Simulation summary

With r2SCAN with HSE06 band edges, we obtain for Ag_i in alpha-AlF3 [No. 167] (optimal growth conditions for doping, Ag at 0 eV on a chemical-potential scale where the pure element is 0) (remark: a lower state may be missing; the guest may have taken a host atom's site; not checked against measurements) a formation energy E_f of the defect with charge -1 for a Fermi level at the top of the valence band of 14.97 eV. Calculations on Cd_In in Al3InAs4 [No. 215] (ordered alloy, at the chemical-potential limit that minimizes the defect formation energy, μ_Cd = -0.23 eV and μ_In = -0.68 eV referenced to the elements) with r2SCAN with HSE06 band edges (remark: not checked against measurements) yield a formation energy E_f of the defect with charge 0 for a Fermi level at the top of the valence band of 1.04 eV, a formation energy E_f of the defect with charge -1 for a Fermi level at the top of the valence band of 1.22 eV and a defect formation energy E^f for a mid-gap Fermi level of 0.15 eV.